Computed values

| formula | space group | method | result | measured |
|---|---|---|---|---|
| brizziite (sodium antimonate) | - | DFT (r2SCAN) | theoretical density 4.93 g/cc | density = 4.95 g/cm³ (brizziite, calculated from X-ray cell) |
| LiB6C | Amm2 | r2SCAN+rVV10 | theoretical density 2.35 g/cc; formation energy with respect to competing phases -39 meV atom⁻¹; cohesive energy 6.17 eV atom⁻¹ | - |
| LiBaThZnSi2 | P3m1 | DFT (r2SCAN) | theoretical density 5.69 g/cc; formation energy with respect to competing phases 64 meV atom⁻¹; cohesive energy 3.88 eV atom⁻¹; DOS at EF 0.42 per eV per atom | - |
| Ca2AcPI4 | P3m1 | DFT (r2SCAN) | theoretical density 4.40 g/cc; formation energy with respect to competing phases 36 meV atom⁻¹; cohesive energy 3.81 eV atom⁻¹ | - |
| ZrRuAs | P-62m | DFT (r2SCAN) | theoretical density 9.01 g/cc; cohesive energy 5.90 eV atom⁻¹; DOS at EF 0.791 per eV per atom | - |
| WMoO6 | P21 | r2SCAN+U | theoretical density 5.91 g/cc; formation energy with respect to competing phases 1 meV atom⁻¹ | - |
| Au7Hg | I4/mmm | revTPSS | theoretical density 18.87 g/cc; DOS at EF 0.30 per eV per atom | - |
| Mg2IrCu3 | P63/mmc | DFT (r2SCAN) | theoretical density 8.25 g/cc; cohesive energy 3.88 eV atom⁻¹; DOS at EF 0.36 per eV per atom | - |
| Sc5Ti3N8 | R-3m | DFT (r2SCAN) | theoretical density 4.73 g/cc; formation energy with respect to competing phases 4 meV atom⁻¹; cohesive energy 6.62 eV atom⁻¹; DOS at EF 0.27 per eV per atom | - |
| RbCu2TaTe2Se2 | Ama2 | r2SCAN+rVV10 | theoretical density 5.90 g/cc; formation energy with respect to competing phases 18 meV atom⁻¹; cohesive energy 4.14 eV atom⁻¹ | - |
| CoTeSe | Pca2_1 | DFT (r2SCAN) | theoretical density 7.62 g/cc; formation energy with respect to competing phases 27 meV atom⁻¹; cohesive energy 3.40 eV atom⁻¹; DOS at EF 0.29 per eV per atom | - |
| CaPtIn2 | Cmcm | DFT (r2SCAN) | theoretical density 8.51 g/cc; formation energy with respect to competing phases -52 meV atom⁻¹; cohesive energy 3.96 eV atom⁻¹; DOS at EF 0.40 per eV per atom | - |